## Na2BO2(OH) (Pnma, orthorhombic)
r2SCAN results
largest ωLO among the polar modes: 2696 cm^-1

## Nb12WO33 (C2)
r2SCAN results
largest ωLO among the polar modes: 1008 cm^-1